Simulation summary

compound, symmetry, functional, result
manganese sesquioxide (Mn2O3), #148, r2SCAN+U, total magnetic moment per atom 0.0 μB per atom
NaSr2SbS4, #8, r2SCAN with spin-orbit coupling, single-axis share of the spin texture at the conduction band minimum in r²SCAN 84 %; r2SCAN VBM valley splitting 0.000 meV
sodium iodide (NaI), #194, a symmetry test for piezoelectricity, "magnitude of the longitudinal piezoelectric coefficient d33 along c 0.0 pC/N; maximum thickness-mode coupling k_t² for longitudinal bulk acoustic waves 0.0 %; largest d33 over all crystal orientations 0.0 pC/N; piezoelectric coefficient e33 along the direction of its maximum 0.00 C/m2; largest transverse piezoelectric stress coefficient e31,f of a film clamped in plane 0.00 C/m2; highest longitudinal piezoelectric g constant 0 mV m/N"
Hg3TiMoO2F8, #4, "an independent-particle absorption spectrum (r2SCAN, shifted to HSE06's gap)", birefringence at 589 nm 0.599; n(589 nm) 2.13; theoretical absorption onset relative to the band gap 0.05 eV